First-principles data

- AsBaCs₄O₁₂Sb₃Sr₃ [P3]: r2SCAN volume 22.1 Å³/atom
- Mg₂Ni₄O₈Si [I4/mmm]: r2SCAN+U energy of formation -2.10 eV/atom
- copper(I) dicyanamide(110) slab [Cmcm]: r2SCAN+rVV10 surface energy 0.17 J/m2
- CaHf₃S₆ [I4₁/amd]: r2SCAN+rVV10, for the best-conducting or the mean polarisation (remark: above a zero of ε1 at 1.50 eV that is too damped to count) energy of the lowest plasmon for the best-conducting or the mean polarisation 19.63 eV
- CN₂OSc₄ [R3̄m], spin-orbit: if heavy: isotropic Eliashberg theory in r2SCAN superconducting temperature by isotropic Eliashberg theory 0.0 K
- BaSe₇Tl₄ [P42₁2]: HSE06 calculated least direct gap 1.28 eV, calculated band gap with spin-orbit coupling 1.17 eV
- B₂F₇NO [P2₁]: r2SCAN+rVV10 volume 12.3 Å³/atom
- Bi₂InY [P2₁/m]: r2SCAN+rVV10 density 8.90 g/cm³, cohesive energy 3.57 eV/atom, states at Fermi level 0.235 per eV per atom